Crystal, Space group, System, Theory, Remark, Result, experimental value
trigonal Ag₅SnPbO₆, P312, "neutral Pb interstitial (Pbᵢ), 26-atom simulation cell, with respect to the elemental phases", MACE-MPA-0 (machine-learned potential), -, E_form 1.26 eV, -
hexagonal ordered Hf₀.₅Ti₀.₅B₂, P6/mmm, -, r²SCAN, -, unit-cell parameter a 3.083 Å; lattice parameter c 6.708 Å, -
monoclinic ordered Si₀.₅Ge₂.₅N₄, Pm, "neutral Ge vacancy defect (VGe) (site 4 of 5), 28-atom simulation cell, with respect to the elemental phases", rSCAN, doubtful: it includes the strain energy of another functional's geometry, E_form 9.39 eV, -
(10-10)-oriented trigonal In₂AlP₃ surface, P-3m1, d_slab = 9.8 Å, PBE, -, density of electronic states g(E) within roughly 0.2 eV on either side of the Fermi level 0.270 states/eV per atom, -
InGa2Al2Sb5, R3m, "Ge substituting for Sb (next to 4 Ga), 6.67% Ge", PBE, -, unit-cell parameter a 4.434 Å; lattice parameter c 54.29 Å; avg. dopant–NN distance (4 neighbors) 2.515 Å; relative change in mean atomic volume -1.769 %, -
MnCoAs, Pmm2, "(100) surface, 8.8 Å film", PBEsol, -, γ_surf 1.60 J/m^2, -
(010)-oriented monoclinic NiAg₂Cu₂Al₅ surface, Cm, d_slab = 8.2 Å, PBE, -, work function φ 4.59 eV, -
(11-20)-oriented indium nitride surface, -, d_slab = 5.3 Å, PBEsol, -, VBM depth below vacuum 5.29 eV, -
(11-20)-oriented trigonal ordered In₀.₅Al₀.₅N surface, P3m1, d_slab = 6.6 Å, r²SCAN, -, electron affinity (EA) 4.23 eV, -
trigonal ordered In₀.₃₇₅Ga₀.₅Al₀.₁₂₅Se, P3m1, "Hg substituting for Ga (HgGa) (site 1 of 4), 25% Hg-doped", r²SCAN+D3(BJ), -, calculated widest gap in the density of states around EF 0.390 eV; calculated E_gap (HOMO-LUMO) 0.000 eV, -
monoclinic ordered Sn₀.₂Ge₀.₄Si₀.₄, Cm, -, PBEsol, -, ΔHf 0.07 eV per atom, -
rutile cobalt(II) fluoride, -, -, PBEsol, -, unit-cell parameter a 4.606 Å; lattice parameter c 3.181 Å; mass per unit volume 4.769 g/cm^3; average nearest-neighbor distance 1.974 Å; shortest interatomic contact 1.974 Å, "a = 4.695, c = 3.18 Å (rutile), density 4.46 g/cm³ (298 K)"